Cr2VWO8 (C2/m, No. 12) by r2SCAN+U → ρ_calc 6.29 g cm⁻³
Cs4SnTe2Se (Cm, No. 8) by r2SCAN+rVV10 → ρ_calc 4.17 g cm⁻³, formation energy with respect to competing phases 51 meV/atom, cohesive energy Ec 2.88 eV atom⁻¹
GeTeSe (Pmm2, No. 25) by r2SCAN+rVV10 → ρ_calc 5.41 g cm⁻³, formation energy with respect to competing phases 71 meV/atom, cohesive energy Ec 3.19 eV atom⁻¹, density of states at the Fermi energy 0.28 per eV per atom; vs experiment: GeTeSe (β): density 5.2 g/cm³ (after shock compression)
LaRhIrSnGe (P4/nmm, No. 129) by DFT-r2SCAN → ρ_calc 10.33 g cm⁻³, cohesive energy Ec 5.58 eV atom⁻¹, density of states at the Fermi energy 0.524 per eV per atom
BaAuAlSi2 (Imm2) by DFT-r2SCAN → ρ_calc 6.54 g cm⁻³, formation energy with respect to competing phases 99 meV/atom, density of states at the Fermi energy 0.28 per eV per atom
Y2Te3 (P-4m2, No. 115) by DFT-r2SCAN → ρ_calc 5.87 g cm⁻³, formation energy with respect to competing phases 65 meV/atom, cohesive energy Ec 4.64 eV atom⁻¹
NiSiP4 (P21/c) by DFT-r2SCAN → ρ_calc 4.01 g cm⁻³, cohesive energy Ec 4.10 eV atom⁻¹, density of states at the Fermi energy 0.122 per eV per atom
GdCo3B (Pm-3m, No. 221) by DFT-r2SCAN → ρ_calc 9.28 g cm⁻³, formation energy with respect to competing phases 156 meV/atom, cohesive energy Ec 5.00 eV atom⁻¹, density of states at the Fermi energy 0.47 per eV per atom
Zr5Sn2Te3S9 (Pm, No. 6), spin-unpolarized by r2SCAN+rVV10 → ρ_calc 4.47 g cm⁻³, cohesive energy Ec 5.15 eV atom⁻¹
Hg2CoPd3Se6 (P-3m1, No. 164) by DFT-r2SCAN → ρ_calc 8.47 g cm⁻³, formation energy with respect to competing phases 20 meV/atom, cohesive energy Ec 3.09 eV atom⁻¹, density of states at the Fermi energy 0.36 per eV per atom
SrPbHgWO6 (R3, No. 146) by DFT-r2SCAN → ρ_calc 8.72 g cm⁻³, formation energy with respect to competing phases 95 meV/atom, cohesive energy Ec 4.98 eV atom⁻¹
Mo5O14Cl2 (Cm, No. 8) by r2SCAN+rVV10 → ρ_calc 4.21 g cm⁻³, formation energy with respect to competing phases 29 meV/atom, cohesive energy Ec 5.42 eV atom⁻¹
BaHfSe3 (Pnma, No. 62) by r2SCAN+rVV10 → ρ_calc 6.79 g cm⁻³, formation energy with respect to competing phases -33 meV/atom, cohesive energy Ec 5.35 eV atom⁻¹
Te2O3F2 (P-1) by r2SCAN+rVV10 → ρ_calc 5.71 g cm⁻³, formation energy with respect to competing phases -20 meV/atom, cohesive energy Ec 3.76 eV atom⁻¹
BiI (P21/m, No. 11) by r2SCAN+rVV10 → ρ_calc 6.78 g cm⁻³, formation energy with respect to competing phases 21 meV/atom, cohesive energy Ec 2.32 eV atom⁻¹
Ag2Ca(CO3)2 (R-3) by DFT-r2SCAN → ρ_calc 4.54 g cm⁻³, formation energy with respect to competing phases 27 meV/atom, cohesive energy Ec 5.19 eV atom⁻¹
Tm2In (I4/mmm, No. 139) by DFT-r2SCAN → ρ_calc 9.24 g cm⁻³, formation energy with respect to competing phases 60 meV/atom, density of states at the Fermi energy 0.84 per eV per atom
NaInO2 (R-3m, No. 166) by DFT-PBE → ρ_calc 5.46 g cm⁻³, formation energy with respect to competing phases -144 meV/atom, cohesive energy Ec 4.03 eV atom⁻¹
U3Sb4Te2 (Immm) by DFT-PBE → ρ_calc 9.11 g cm⁻³, formation energy with respect to competing phases 140 meV/atom, cohesive energy Ec 4.15 eV atom⁻¹, density of states at the Fermi energy 1.52 per eV per atom
La2CuMnO6 (I4/m, No. 87) by DFT-r2SCAN → ρ_calc 7.05 g cm⁻³, cohesive energy Ec 5.90 eV atom⁻¹, density of states at the Fermi energy 0.08 per eV per atom
SrReN3 (C2/c, No. 15) by DFT-PBE → ρ_calc 6.00 g cm⁻³, formation energy with respect to competing phases -114 meV/atom, cohesive energy Ec 5.59 eV atom⁻¹
Cs2AgCuBr5 (P4/mmm, No. 123) by r2SCAN+rVV10 → ρ_calc 4.66 g cm⁻³, formation energy with respect to competing phases 15 meV/atom, cohesive energy Ec 2.97 eV atom⁻¹, density of states at the Fermi energy 0.14 per eV per atom
BaMgHg2O4 (I4/mcm) by r2SCAN+rVV10 → ρ_calc 7.23 g cm⁻³, formation energy with respect to competing phases 62 meV/atom, cohesive energy Ec 3.82 eV atom⁻¹
AuTaCl7 (C2, No. 5) by r2SCAN+D4 → ρ_calc 4.02 g cm⁻³, formation energy with respect to competing phases 22 meV/atom
Pb5Bi2O8 (P4mm, No. 99) by r2SCAN+rVV10 → ρ_calc 9.09 g cm⁻³, formation energy with respect to competing phases 128 meV/atom, cohesive energy Ec 4.06 eV atom⁻¹
Li3Ge (R-3m, No. 166) by DFT-PBE → ρ_calc 2.56 g cm⁻³, formation energy with respect to competing phases -2 meV/atom, cohesive energy Ec 2.49 eV atom⁻¹, density of states at the Fermi energy 0.15 per eV per atom
Pu2C3-type Gd2C3 by DFT-r2SCAN → ρ_calc 8.01 g cm⁻³, cohesive energy Ec 6.52 eV atom⁻¹, density of states at the Fermi energy 0.13 per eV per atom; vs experiment: density 8.024 g/cm³ (X-ray)
TiVSi (P4/nmm, No. 129) by DFT-r2SCAN → ρ_calc 4.89 g cm⁻³, cohesive energy Ec 5.39 eV atom⁻¹, density of states at the Fermi energy 0.539 per eV per atom
TiV4SiSb2 (I4/mcm, No. 140) by DFT-r2SCAN → ρ_calc 6.81 g cm⁻³, formation energy with respect to competing phases 116 meV/atom, cohesive energy Ec 4.49 eV atom⁻¹, density of states at the Fermi energy 0.70 per eV per atom
Li2Mg3Si2 (R3m, No. 160) by DFT-r2SCAN → ρ_calc 1.86 g cm⁻³, formation energy with respect to competing phases 10 meV/atom, cohesive energy Ec 2.76 eV atom⁻¹
VMnP2 (Pmc21, No. 26) by DFT-r2SCAN → ρ_calc 5.16 g cm⁻³, cohesive energy Ec 4.38 eV atom⁻¹, density of states at the Fermi energy 0.322 per eV per atom
KAg2PSe4 (I-42m) by r2SCAN+rVV10 → ρ_calc 4.93 g cm⁻³, formation energy with respect to competing phases 2 meV/atom, cohesive energy Ec 3.16 eV atom⁻¹